Simulation summary

Gd$_{3}$MgCd$_{12}$ [P$\bar{6}$m2] was studied in HSE06, where its net magnetic moment equals 1.42 μB per atom.
VNi7 [Fm-3m] was studied in OFR2, where its net magnetic moment equals 0.24 μB per atom.
BaLaMn$_{2}$S$_{5}$ [P4/mmm] (+1.5% (001) biaxial strain, out-of-plane dimension fixed) was studied in vdW-DF-cx, where its net magnetic moment equals 0.96 μB per atom.
Fe$_{5}$PtCoNi$_{3}$ [P4mm] was studied in optB88-vdW, where its net magnetic moment equals 1.68 μB per atom.
Ti$_{2}$Ta$_{2}$CoAl$_{7}$ [Imm2] (-1.5% (001) biaxial strain, out-of-plane dimension fixed) was studied in SOGGA, where its net magnetic moment equals 0.04 μB per atom.
LuFeNS [P4/mmm] was studied in PBEsol (remark: not the ground state), where its net magnetic moment equals 0.78 μB per atom.
Within PBEsol, hcp Co (90° spiral spin structure) is found to have a net magnetic moment of 0.00 μB per atom. As measured, Co (P63/mmc) has a saturation moment per atom of 1.72 μB (bulk).
Within rev-vdW-DF2, FeGaI6 [Cm] is found to have a net magnetic moment of 0.62 μB per atom.
HfZrMoTiO$_{8}$ [P222] (under uniaxial strain of +1.6% in the [010] direction, other dimensions fixed) was studied in PBEsol, where its net magnetic moment equals 0.17 μB per atom.
Within PBEsol, InMnVF$_{6}$ [P$\bar{3}$1c] is found to have a net magnetic moment of 0.78 μB per atom.
Within PBEsol, AlCrRh$_{4}$Ga$_{2}$ [P4/mmm] is found to have a net magnetic moment of 0.00 μB per atom.
Fe$_{4}$CoIn$_{2}$ [R$\bar{3}$m] was studied in LDA, where its net magnetic moment equals 1.37 μB per atom.